First-principles data

According to transition-state theory on HSE06-D3(BJ)//r2SCAN+rVV10, the reaction N-[C3H7Cl2Si]* + HfCl4 → N-HfCl3* + [C3H7Cl2Si]Cl at a full inhibitor layer of trichloro(propyl)silane (bound by Si(nPr)Cl3 + H* → SiC3H7Cl2* + HCl; 2.6 per nm²), less one molecule per cell, on a-Si₃N₄ with an areal density of 4.3 per nm² for NH₂ and 4.3 per nm² for NH (cell footprint 1.16 nm², gas pressure set to 10 Pa) (remark: not checked against measurements; its edge-sharing tetrahedra may be unusually reactive; one patch of a glass that a learned potential made; the slab has a lower form; with estimated vibrations) has a decadic logarithm of the rate constant for release of the gaseous product from the surface in s⁻¹ at 250 °C of 12.5.
At the transition-state theory on r2SCAN+rVV10 level, the reaction Ru(tmm)(CO)3 → Ru(tmm)(CO)2* + CO (Ru(tmm)(CO)3 = tricarbonyl(trimethylenemethane)ruthenium) at a full inhibitor layer of (dimethylamino)trimethylsilane (bound by SiMe3(NMe2) + H* → SiC3H9* + C2H7N; 2.8 per nm²), less one molecule per cell, on amorphous SiO₂ film surface with an areal OH density of 4.1/nm² (cell footprint 1.45 nm², gas pressure set to 10 Pa) (remark: not checked against measurements; one patch of a glass that a learned potential made; the slab has a lower form; with estimated vibrations) shows a decadic logarithm of the rate constant for release of the gaseous product from the surface in s⁻¹ at 250 °C of 12.9 and a log10 of the reactive sticking coefficient at 250 °C of -18.5.
At the transition-state theory on r2SCAN+rVV10 level, the reaction C3H7Cl2OSi* + H* → C3H8Cl2OSi at a full inhibitor layer of trichloro(propyl)silane (bound by Si(nPr)Cl3 + H* → SiC3H7Cl2* + HCl; 2.7 per nm²) on amorphous Al2O3 with 7.2 OH per nm² (1.11 nm² cell) (remark: this method missed its lab check on layers' densities and losses; one patch of a glass that a learned potential made; the slab has a lower form) shows a decadic logarithm of the rate constant for release of the gaseous product from the surface in s⁻¹ at 250 °C of 9.3.